First-principles data

A surface Ru atom (bonded to 9 Ru, and to C and Al of the adsorbate; 1.1 Å below the adsorbate-free surface's top heavy atom) beside reacted AlMe3 (split into C2H6Al (on O and Ru) and CH3 (on Ru)) on Ru(0001), with a quarter layer of O in hcp hollows (2×2) (coverage 0.99 per nm²) was studied in PBEsol ΔSCF on r²SCAN+rVV10 geometries (remark: its lab check passed, but had no case like this; other products may be lower), where its Fermi-referenced Ru 3d5/2 XPS binding energy calibrated to a single measured peak equals 279.72 eV and its Ru 3d5/2 binding energy shift relative to the substrate peak equals -0.27 eV.

Within r2SCAN, an O atom (bonded to 1 Ga and 2 Zn; to 1 Ga and 3 Zn without the defect; 3.59 Å from the defect) at interstitial H (charge -1; as H on metal; nearest metals Zn at 1.6 Å, Zn at 1.7 Å, In at 2.3 Å, Ga at 3.3 Å and Zn at 3.5 Å) in a-InGaZnO4 at a low density of 5.53 g/cm³ (remark: not checked against measurements; a learned potential made the glass; usually not the lowest form at this charge; without the cell's charged background, about 0.2 eV higher per unit of positive charge; with the core hole its sign may differ) is found to have an O 1s XPS binding energy shift (initial-state approximation) referenced to the mean of all O sites in the defect-free film of -0.81 eV and an O 1s binding energy shift without final-state effects, relative to the same atom in the absence of the defect of -0.34 eV.

an isolated slab with 6 metal-atom layers built from bulk P42/nmc HfO2 in the (001) orientation (indices based on a 3.6 × 3.6 × 5.2 Å unit cell, +1.5% in-plane biaxial strain, no adsorbates) was studied in one-shot HSE06 on r²SCAN+rVV10 orbitals and geometries (remark: not checked against measurements), where its parent-crystal energy at the film's strain, referenced to the bulk monoclinic P21/c phase at zero strain equals 183.8 meV per cation.

Within scalar-relativistic r²SCAN, an isolated pair of neutral Be and Cl atoms (lowest electronic state found, positive if the Cl end is positive) is found to have a dipole moment μ at an interatomic distance of 0.07 Å of 2.50 D, a dipole moment μ at an interatomic distance of 0.1 Å of 3.05 D, a dipole moment μ at an interatomic distance of 0.125 Å of 3.14 D, a dipole moment μ at an interatomic distance of 0.15 Å of 3.34 D, a dipole moment μ at an interatomic distance of 0.2 Å of 3.58 D and a dipole moment μ at an interatomic distance of 0.25 Å of 3.46 D.

A Zn atom (bonded to 4 O; to 5 O without the defect; 3.85 Å from the defect) at an O vacancy holding two H (charge 0; as two H on metals; the missing O was bonded to 2 In, 1 Ga and 1 Zn; nearest metals In at 2.1 Å, In at 2.1 Å, Ga at 2.3 Å, Zn at 2.8 Å and Ga at 3.3 Å) in a-InGaZnO (In:Ga:Zn = 3:1:2) was studied in r2SCAN (remark: not checked against measurements; a learned potential made the glass; includes a lasting rearrangement of the glass; with the core hole its sign may differ), where its Zn 1s XPS binding energy shift (initial-state approximation) referenced to the mean of all Zn sites in the defect-free film equals -0.18 eV and its Zn 1s binding energy shift without final-state effects, relative to the same atom in the absence of the defect equals -0.30 eV.

Within r2SCAN, a Zn atom (neighbours O at 1.93, 1.98, 2.04 and 2.09 Å; nearest metal Ga at 2.81 Å; 4.63 Å from the defect) at an O vacancy (charge +1; the missing O was bonded to 2 Ga and 1 Zn; nearest metals Ga at 1.9 Å, Zn at 2.3 Å, Ga at 2.4 Å, Ga at 2.9 Å and Ga at 3.3 Å) in amorphous ternary oxide containing gallium and zinc in a mole ratio of 2 to 1 (remark: not checked against measurements; a learned potential made the glass; the isotropic part lacks core polarization; this form is never the stable one in HSE06) is found to have an isotropic value of the ⁶⁷Zn hyperfine A tensor of 11.3 MHz, a principal value of A(⁶⁷Zn) with the smallest magnitude of 10.8 MHz, a zinc-67 principal hyperfine parameter A of intermediate magnitude of 11.3 MHz and a principal ⁶⁷Zn HFCC (largest in magnitude) of 11.7 MHz.

Within r²SCAN+rVV10, the reaction C7H5O2* + H* → C6H6 + CO2* at a full inhibitor layer of benzoic acid (bound by PhCOOH + NH2* → C7H5O2* + NH3; 4.3 per nm²) on amorphous Si3N4 with 4.3 NH2 and 4.3 NH per 100 Å² of surface (A = 1.16 nm² per cell) (remark: one patch of a glass that a learned potential made; the slab has a lower form) is found to have a H–C separation at the saddle point for the bond that forms of 1.10 Å, a C-C distance at the transition state, for a bond that the reaction breaks of 1.68 Å, a N–H separation at the saddle point for the bond that breaks of 2.45 Å and a TS imaginary frequency (lower bound) of 112 cm-1.

Within r²SCAN + harmonic transition-state theory, a regular Hf-O bond near the interface of amorphous HfO2 on amorphous InGa3Zn2O8 (1.7 Å into the amorphous HfO2 from interface 1, total charge 0, reaction: Hf-O + H2 → Hf-H + H-O) (remark: one path at one site in one model; only H's modes are counted; no tunnelling; not checked against measurements) is found to have a forward kinetic isotope effect, kH/kD, at 125 °C of 2.0, a forward kinetic isotope effect, kH/kD, at 400 °C of 1.9, a deuterium kinetic isotope effect (kH/kD) for the backward reaction at 125 °C of 3.7 and a deuterium kinetic isotope effect (kH/kD) for the backward reaction at 400 °C of 2.4.

Within PBEsol, SiO2 (P3_121, trigonal) (α-quartz phase, (10-10) biaxial tension with equal in-plane strains, zero out-of-plane normal stress) (remark: past the peak, where the crystal may have given way) is found to have an average in-plane true stress at 22.5% biaxial strain of 22.5 GPa.

A ruthenium vacancy in Ru2Si (Pnma, orthorhombic) (4c Ru position, closest atom Si at 2.45 Å) was studied in PBEsol + defect scattering theory (remark: not checked against measurements), where its direction-averaged residual resistivity per atomic percent in the dilute limit equals 32.6 μΩ cm per at.%.

Within RPBE, H at the Cu(111)/Ti(0001) coincidence interface (0.66 nm² of interface per solute atom, supercell with 4:3 surface cells, rotation angle 30°, in-plane strains in Ti of -0.6% and -0.6%) (remark: not checked against measurements; an idealized interface, with no sites tried inside the Ti) is found to have an energy change on moving the solute from an interstitial site in bulk Cu to the most stable segregation site of -0.87 eV.

Within r2SCAN, the R3m phase of InGaZnO4 with silicon impurities occupying 6.25% of the zinc lattice sites (7.7×10²⁰ per cm³) (Ga/Zn layer-ordered crystal, periodic neutral dopants on Cs sites, pristine r2SCAN cell, no SOC) (remark: not checked against measurements) is found to have a zone-folding-corrected Fermi velocity ratio vF(doped)/vF(undoped band) of 1, a fraction of spectral weight remaining in the unfolded band at the Fermi surface (FS) of 98 %, a site-projected band weight on Si (Fermi surface) of 0.2 % and a projected weight of the undoped band on the atom to be replaced, at the Fermi surface of 0.5 %.

an isolated slab with 2 metal-atom layers built from bulk P42/nmc ZrO2 in the (001) orientation (indexing cell 3.6 Å × 3.6 Å × 5.2 Å, H2O uptake of 2 per 26 Å² per side) was studied in r²SCAN on r²SCAN+rVV10 geometries (remark: not checked against measurements; the film left that phase as it relaxed, and what it became depends on the search; sensitive to the arrangement of H), where its abs. face-to-face vacuum-level offset equals 0.00 eV.

Within transition-state theory on HSE06-D3(BJ)//r²SCAN+rVV10 (no better than guessing on published processes), the initial uptake of BCl3 with no inhibitor on pristine p(2×2) Si(100) with tilted dimers versus an amorphous SiO2 surface with a coverage of 4.1 OH per nm² (at 10 Pa precursor) (remark: r2SCAN+rVV10 missed its lab check on sticking probabilities; first steps on ideal surfaces, not a film's selectivity; one patch of a glass that a learned potential made; the limits are for a further step that takes 1 s or no time; the slab has a lower form; this approach missed its lab check on selectivity; uptake on bare Si may be too high) is found to have a lower bound of the common logarithm of the bare Si to SiO2 uptake-rate ratio at T = 600 °C of -1.1 and an upper limit of log10 selectivity (ratio of uptake rates) for bare Si over SiO2 at 600 °C of 1.4.

The band of the O-H stretch of OH bonded to three Mg (6 modes per cell) at the reacting site before the step O-H* + MoO2Cl2 → O-MoO2Cl* + HCl on hydroxylated MgO(111), with 13.1 bridging OH per nm² (0.9 nm² cell) was studied in PBEsol, where its avg. bond length (stretching bonds) equals 0.963 Å.

Within r2SCAN, a vacancy of O next to a vacancy of Zr in HfZrO4 (Pc) (polar orthorhombic phase, Hf and Zr in alternate (001) planes, charge -2, on the O site with 2 Zr at 2.04 to 2.16 Å and 1 Hf at 2.13 Å, atom: Hf with 6 O at 2.00 to 2.16 Å, 2.3 Å from the defect) is found to have a ground-state Bader charge of Hf of 2.61 e and a defect-induced change in the Bader charge on hafnium of -0.05 e.

Within harmonic transition-state theory on rev-vdW-DF2, the reaction SiCl2I2* → SiCl2I* + I* on Ni/Si-terminated NiSi(111) (remark: this method missed its lab check on barriers) is found to have a lg(k_fwd/s⁻¹) at 200 °C of 12.0, a lg(k_fwd/s⁻¹) at 300 °C of 12.1, a lg(k_fwd/s⁻¹) at 400 °C of 12.3, a log10(k_rev/s⁻¹) at 300 °C, per site at unit coverages of -3.7 and a log10 γ at 300 °C, γ = reaction probability per gas-surface collision of -0.1.

A full inhibitor layer of CF3COOH (bound by CF3COOH → C2OF3* + O* + ½ H2) on bare W(110) (1.48 nm² cell, 3.4 molecules per nm²) was studied in optB88-vdW//r²SCAN+rVV10 (remark: r2SCAN+rVV10 missed its lab check on layers' densities and losses; the first product reacted further), where its layer-averaged reaction energy per molecule equals -3.83 eV and its reaction energy for returning the most weakly bound molecule to the layer equals -3.30 eV.

Within optB88-vdW//r²SCAN+rVV10, butanoic acid adsorbed on bare TiN(100) (1.16 nm² cell) (remark: not checked against measurements) is found to have an E_ads of the molecule (negative = bound) of -1.27 eV.

Within r²SCAN with HSE06 band edges, H on Si's site in diamond cubic Si (Fd-3m) (in the growth that favours it most, with chemical potentials relative to the elements of -0.71 eV for H and 0 eV for Si) (remark: not checked against measurements) is found to have an E_form at the VBM (q = 0) of 4.07 eV, an E_form at the VBM (q = -1) of 4.98 eV, an E_form at the VBM (q = -2) of 6.17 eV and a formation energy with the Fermi level at midgap of 4.07 eV.

the dissociative attachment process e + PHF2 → H + PF2⁻ in the gas phase was studied in B2GP-PLYP-D3(BJ)//ωB97X-D3(BJ) (remark: not checked against measurements), where its 0 K thermochemical threshold energy equals 2.41 eV.

Within dielectric-dependent range-separated hybrid r²SCAN, S-substitutional Hf in freestanding ML 1T-HfS2 (remark: a charge is only barely stable; such values missed their lab check) is found to have a (-/2-) charge transition level above the VBM of 3.03 eV, a (-/2-) charge transition level below the CBM of 0.02 eV and a (-1/-2) transition level referenced to vacuum of -4.46 eV.

Within PBEsol, perovskite-phase CaTiO3 with Hf occupying 6 of the Ti sites in 8 formula units (single SQS, zero stress, space group P1, pseudocubic axes with a ≤ b ≤ c) (remark: not checked against measurements; the cell is polar, so this may be a frozen ferroelectric's response; includes local shifts around the defects) is found to have a P_ionic from formal oxidation states of 5.6 μC/cm².

Hydrogen trapped by the ruthenium vacancy in RuO2 (P4_2/mnm, tetragonal) (H in 1-fold O coordination) was studied in r2SCAN (remark: not checked against measurements; run without spin, though r2SCAN would give the crystal moments), where its interstitial H–vacancy binding energy without zero-point correction (positive = attractive) equals 1.33 eV.

the Σ75 (7-51)[11-2] symmetric tilt grain boundary in CsCl-type IrAl was studied in RPBE (remark: not checked against measurements), where its ideal work of separation equals 2.42 J/m2.

Within ωB97M-V/SMD//B3LYP-D4, the first transition state (TS1) for OH⁻ attack on Ga(OH)2(H2O)-AsH2 (a cluster representing GaAs) leading to Ga–As bond rupture in water (2 further explicit waters, etchant at 1 mol/L, hydrolysis; at this point: Ga-O forms and Ga-As breaks) is found to have a Wiberg bond index of the Ga–As bond to the leaving group of 0.24, an IAO net charge q(Ga) of the central atom of 1.27 e, an IAO charge q(As) of the leaving atom of -0.62 e and a Wiberg bond index of the forming Ga–O bond of 0.39.

Within optB88-vdW//rev-vdW-DF2, the CF adsorbate on Ir(211) (remark: the same calculation in rev-vdW-DF2 missed its lab check) is found to have a formation energy taking CH4(g), HF(g) and H2(g) as reference states of 1.11 eV.

interstitial F at the Σ9 (221)[1-10] symmetric tilt grain boundary in CsCl-type NiAl (one solute atom per 0.74 nm²) was studied in r2SCAN (remark: not checked against measurements), where its ground-state-site segregation energy from an interstitial site in bulk NiAl (negative if energetically favourable) equals -2.27 eV.

Within ωB97M-V//ωB97X-D3(BJ), the gas-phase dissociation InH(NMe2)⁻ → In(NMe2)⁻ + H (remark: not checked against measurements) is found to have an energy of dissociation at 0 K of 2.66 eV.

Interstitial O in bixbyite In2O3 (Ia-3) (charge +2, C1 symmetry, local vibrational mode: the highest of 2) was studied in r2SCAN (remark: its lab check passed, but had no case like this), where its change in harmonic vibrational frequency upon ¹⁸O labeling of the ¹⁶O atom of the defect equals -29.9 cm-1 and its harmonic ¹⁶O → ¹⁸O isotope shift for an O atom 1.44 Å from the defect O atom equals -13.4 cm-1.

IrSi (MnP-type) (100) plane, Si-terminated, no roughness or adsorbates (termination whose next layer down is (Ir) at a depth of 1.00 Å, minimal surface unit cell) was studied in PBEsol with spin–orbit coupling + Boltzmann transport (remark: the same calculation in r2SCAN missed its lab check on pure metals), where its drift-momentum loss fraction 1 − p on electron scattering (specular = 0) equals 0.182, its dρ/d(1/t) per surface in the thick-film limit, averaged over transport directions equals 3.87 μΩ cm nm, its (ρ_film − ρ0)·t/2 for a thick film with two identical surfaces, j ∥ [010] equals 0.26 μΩ cm nm, its (ρ_film − ρ0)·t/2 for a thick film with two identical surfaces, j ∥ [001] equals 7.48 μΩ cm nm, its unrelaxed 1 − p, with p the Fuchs specularity parameter (0 for specular reflection) equals 0.107 and its surface-scattering contribution to the resistivity–thickness product per surface, thick-film limit, for fully diffuse scattering (p = 0) equals 21.27 μΩ cm nm.

monolayer BN on a polar monolayer of α-In2Se3-type Al2Se3 (√7×√7 on √3×√3 cells, rotated by 11°, the polar layer strained to fit, the polar layer's dipole away from BN, which lies on its sixfold side) was studied in rev-vdW-DF2 (remark: not checked against measurements), where its calculated E_gap equals 1.03 eV.